crystal  space group  system  functional  remark  result
cubic Co$_{2}$MoSi  Fm$\bar{3}$m, no. 225  on the lattice of CrCo2Si  GGA-PBEsol  -  density of states within about 0.2 eV of the Fermi level 1.535 states/eV per atom; mean Fermi velocity 1.905 10⁵ m/s; spin polarisation near the Fermi level -40.94 %; largest spin moment on one atom 0.580 μB
cubic BiCsO$_{3}$  Pm$\bar{3}$m, no. 221  -2.4% uniaxial strain along [001]  DFT-LDA  doubtful  density of states within about 0.2 eV of the Fermi level 0.657 states/eV per atom
tetragonal ordered Si$_{0.5}$Ge$_{0.5}$  I$\bar{4}$m2, no. 119  on the lattice of SiSn  r2SCAN+rVV10  -  density of states within about 0.2 eV of the Fermi level 0.444 states/eV per atom; mean Fermi velocity 11.86 10⁵ m/s
tetragonal Ga$_{2}$ZnSiO$_{6}$  P4/mmm, no. 123  -  GGA-PBE  -  density of states within about 0.2 eV of the Fermi level 0.311 states/eV per atom